DFT results

| Compound | Case | Theory | Remark | ¹⁷O quadrupolar coupling constant C_Q [MHz] |
|---|---|---|---|---|
| amorphous InGaZnO4 | O atom (bonded to 2 In, 1 Ga and 1 Zn; to 2 In and 1 Ga without the defect; 2.56 Å from the defect) at interstitial H (charge -1; as H on metal; nearest metals Ga at 1.6 Å, Ga at 2.1 Å, Zn at 3.3 Å, In at 3.3 Å and Ga at 3.3 Å) | HSE06 on r²SCAN geometries | such values missed their lab check; a learned potential made the glass; usually not the lowest form at this charge | 4.55 |